First-principles data

crystal	space group	theory	result	expt.
Y3P2Se	Immm	PBEsol	phonon-limited resistivity at 300 K 15.1 μΩ cm	-
rhombohedral KPt2S3	R-3m, no. 166	r2SCAN	density 6.27 g/cm³; energy above competing phases -49 meV/atom; cohesive energy 4.32 eV/atom	KPt2S3 (phase not stated): density 6.44 g/cm³ (288 K)
monoclinic HgBO2	C2, no. 5	HSE06	calculated band gap 3.98 eV	-
cubic YPd2Cd	Fm-3m, no. 225	r2SCAN	formation energy -0.75 eV per atom	-
Na2Mo2O7	P21	r2SCAN+rVV10	calculated band gap 2.66 eV	-
Li2HPO4	Pmn21	PBEsol, for one domain at 0 K	size of the longitudinal piezoelectric coefficient d along c 26.5 pC/N	-
ordered chalcopyrite zinc tin phosphide	-	HSE06	magnetic moment 0.00 μB per atom	-
Y2Mo10Rh3	I4/mmm	PBEsol	volume 16.3 Å³ per atom	-